Within RPBE, the (001) surface of ReAu3AlSi [P21/m] is found to have a *COOH adsorption energy ΔE from RPBE of 0.15 eV, a *HCOO adsorption energy ΔE from RPBE of -0.14 eV and a ΔE_COOH* − ΔE_HCOO* calculated with RPBE of 0.29 eV.
A (001) slab of Ni4AgBi5 [Cmcm] (slab: large) was studied in RPBE (remark: relaxed again to a volume 8% larger than its try's), where its *COOH adsorption energy ΔE from RPBE equals -0.91 eV, its *HCOO adsorption energy ΔE from RPBE equals -1.41 eV and its ΔE_COOH* − ΔE_HCOO* calculated with RPBE equals 0.50 eV.
Within RPBE, Ni5Zn4Si2 [Immm] (slab: large) is found to have a *COOH adsorption energy ΔE from RPBE of -0.72 eV.
Within RPBE, a (111) slab of NiInSn [F-43m] (slab: large) is found to have a *COOH adsorption energy ΔE from RPBE of -0.26 eV, a *HCOO adsorption energy ΔE from RPBE of -0.80 eV and a ΔE_COOH* − ΔE_HCOO* calculated with RPBE of 0.54 eV.
Within RPBE, Hf2Ni12P7 [P-6] is found to have a *COOH adsorption energy ΔE from RPBE of -1.61 eV, a *HCOO adsorption energy ΔE from RPBE of -2.80 eV and a ΔE_COOH* − ΔE_HCOO* calculated with RPBE of 1.200 eV.
A (10-14) slab of TmYBi2 [R-3m] (slab: large) was studied in RPBE, where its *COOH adsorption energy ΔE from RPBE equals -0.23 eV, its *HCOO adsorption energy ΔE from RPBE equals -2.07 eV and its ΔE_COOH* − ΔE_HCOO* calculated with RPBE equals 1.840 eV.
A (111) slab of PdBi2 [Fm-3m] was studied in RPBE, where its *COOH adsorption energy ΔE from RPBE equals 0.37 eV, its *HCOO adsorption energy ΔE from RPBE equals -0.39 eV and its ΔE_COOH* − ΔE_HCOO* calculated with RPBE equals 0.76 eV.